Computed values

* tetragonal NiSiZr(001) in I4/mmm, t_film = 12.9 Å: PBEsol calculated energy gap 0.00 eV
* rhombohedral Cu2O4Zn in R3m, neutral point defect Vac_O (site 1 of 4), 28-atom cell, chemical potentials of the pure elements: GAM (remark: doubtful: it includes the strain energy of another functional's geometry) ΔEf -0.25 eV
* tetragonal Au4MgTi(110) in P4/mmm, t_film = 9.6 Å: r2SCAN electronic DOS in a window of about ±0.2 eV centered on the Fermi energy 0.751 states/eV per atom
* tetragonal Ga3Mg in I4/mmm, neutral point defect Vac_Mg, 36 atoms/cell: r2SCAN+SOC electronic DOS in a window of about ±0.4 eV centered on the Fermi energy 0.362 states/eV per atom
* monoclinic Cd3HgTe6Zn2 in Pm, point defect Sb_Te (next to 1 Cd and 3 Zn), on 1 of 12 sublattice sites: r2SCAN lattice parameter a 7.795 Å, b-axis lattice constant 4.520 Å, c-axis length 11.17 Å, average bond length at the dopant site (4 nearest neighbors) 2.655 Å, volume change per atom -0.340 %
* orthorhombic silicon disulfide: HSE06+D3(BJ) calculated largest energy gap near the Fermi level 3.866 eV, calculated energy of the lowest unoccupied state relative to the highest occupied state 3.866 eV
* orthorhombic Nb2Sn3(001) in Cmce, t_film = 7.1 Å: HISS electronic DOS in a window of about ±0.2 eV centered on the Fermi energy 0.370 states/eV per atom
* rhombohedral AlCa4Ga2(10-11) in R-3m, t_film = 8.7 Å: MS0 electronic DOS in a window of about ±0.2 eV centered on the Fermi energy 1.138 states/eV per atom
* monoclinic ordered Hf0.8Zr0.2Se2 in C2/m, two-dimensional crystal, 1L nanosheet: PET-OMAD-S+D3(BJ) (machine-learned potential) cleavage energy 0.72 J/m^2
* orthorhombic Co3Ni(001) in Pmmn, t_film = 12.8 Å: SevenNet-0 (machine-learned potential) specific surface energy 1.91 J/m^2
* MgZn5Te6 in P3m1, Al substituting for Zn (site 2 of 5), 1 in 15: PBEsol substitution energy 1.05 eV
* triclinic C2Ge8PbSi8Sn in P1: PBE0 (remark: doubtful) calculated energy gap 0.63 eV